Calculated properties

[r2SCAN] TiMn2B4 (Immm, orthorhombic): D_calc = 5.61 g/cm^3, E_compound − E_competing phases = 31 meV per atom, E_coh = 5.84 eV per atom, DOS at EF = 0.27 per eV per atom